[BEEF-vdW] tetragonal Fr2I5P [I4mm, No. 107]: orientationally averaged effective hole mass (harmonic average) = 2.231 m₀, highest Gamma-point phonon wavenumber of the calculated cell = 304.4 cm^-1
[SevenNet-0 (machine-learned potential)] rhombohedral BaBr6Ir [R-3m, No. 166] (remark: doubtful: it relaxed to a cell whose proportions differ from the given one's by over 8%): C11 = 7.46 GPa, C12 = 7.20 GPa, C13 = 13.19 GPa, C33 = 49.47 GPa, C44 = 8.00 GPa
[r²SCAN] cubic PbV3 [Pm-3n, No. 223], at the lattice parameters of V3Pt: average DOS within approximately ±0.2 eV of the Fermi level = 1.151 states/eV per atom
[BEEF-vdW] BaSrNi2Si2 [Imma]: average DOS within approximately ±0.4 eV of the Fermi level = 0.721 states/eV per atom, formation energy referenced to the P4/nmm phases of BaNiSi and SrNiSi = -0.131 meV per atom
[r²SCAN+SOC] cubic Mn7Pd [Im-3m, No. 229]: calculated energy band gap = 0.0 eV
[PET-OMAD-S (machine-learned potential)] tetragonal MoRu2Zr3 [P4/mmm, No. 123]: Hill shear modulus = 58.86 GPa, VRH Young's modulus = 158.0 GPa, C11 = 292.1 GPa, C12 = 112.8 GPa, C13 = 101.4 GPa, C33 = 289.6 GPa
[r²SCAN] tetragonal CuIr [P4/nmm, No. 129], at the lattice parameters of AgCu: average DOS within approximately ±0.2 eV of the Fermi level = 0.697 states/eV per atom, mean Fermi speed = 3.264 10⁵ m/s, unscreened plasma energy averaged over polarisation directions = 4.249 eV, ab-plane unscreened plasma frequency = 4.331 eV, unscreened plasma frequency along c = 4.081 eV, direction-averaged ρλ = 11.60 10⁻¹⁶ Ω m²
[HSE06] trigonal MoSeTe [P-3m1, No. 164]: calculated energy band gap = 0.0 eV
[r²SCAN] ZrS [P4/nmm], -0.8% biaxial strain in the (110) plane: average DOS within approximately ±0.2 eV of the Fermi level = 0.644 states/eV per atom, strain energy = 2.232 meV per atom, average in-plane stress (tensile positive) = -2.561 GPa
[HSE12s] hexagonal Ti3Zn [P63/mmc, No. 194]: calculated energy band gap = 0.0 eV
[PBEsol] tetragonal CaEu2GaZn2 [I4mm, No. 107]: crystal density = 6.269 g cm⁻³, ⟨dNN⟩ = 3.141 Å, a-axis lattice constant = 5.145 Å, c = 21.79 Å, average distance from Ca to its 8 nearest neighbors = 3.144 Å, average distance from Eu to its 8 nearest neighbors = 3.151 Å
[r²SCAN+D3(BJ)-ATM] tetragonal CaH6Mg2 [P4/mmm, No. 123]: min. optical phonon freq. at Γ (imag. as negative) = 162.4 cm^-1, mean electronic dielectric constant ε∞ = 3.535, orientationally averaged refractive index in the long-wavelength limit = 1.880, refractive index difference ne − no = -0.115
[HSE06] triclinic F6Rb3Zn [P-1, No. 2]: mean atomic volume = 19 Å³ per atom
[r²SCAN] HfPt7 [Fm-3m]: ρ(300 K) = 16 micro-ohm cm
[PBEsol] rhombohedral Li4Sb2Sr [R-3m, No. 166], +3% [1-100]/[0001] shear strain: calculated energy band gap = 0.5 eV
[N12] hexagonal AuO2Sc [P63/mmc, No. 194]: calculated energy band gap = 2.0 eV
[v2-sregTM] tetragonal Al3Fe4 [I4/mmm, No. 139], +4.5% [001] uniaxial strain, lateral dimensions fixed: average DOS within approximately ±0.2 eV of the Fermi level = 0.496 states/eV per atom, spin polarisation in the vicinity of the Fermi level = -8.38 %, largest on-site spin moment = 2.438 Bohr magnetons
[r²SCAN] tetragonal ordered Mg0.25Cd0.5Hg0.25Se [I-42m, No. 121], biaxial ε∥ = -2.4%, (001) plane: calculated energy band gap = 1.1 eV
[optB88-vdW] monoclinic Br2INbO [C2, No. 5]: ΔHf = -1.9 eV atom⁻¹
[LDA] trigonal HfN4Nb2Ta [P3m1, No. 156]: ΔHf = -1.6 eV atom⁻¹
[PBEsol+SOC] monoclinic H2K2S [C2/c, No. 15] (remark: doubtful): orientationally averaged effective hole mass (harmonic average) = 3.173 m₀
[MACE-MPA-0 (machine-learned potential)] cubic GaNY3 [Pm-3m, No. 221]: Hill shear modulus = 62.32 GPa, VRH Young's modulus = 151.7 GPa, C11 = 169.9 GPa, C12 = 49.09 GPa, C44 = 63.65 GPa, polycrystalline Poisson's ratio ν (Hill average) = 0.217
[OFR2] trigonal CMo3N3Zr [P3m1, No. 156], at the lattice parameters of TiMo3CN3: average DOS within approximately ±0.2 eV of the Fermi level = 0.370 states/eV per atom
[PBEsol] tetragonal Al3BW8 [P422, No. 89]: min. optical phonon freq. at Γ (imag. as negative) = 78.60 cm^-1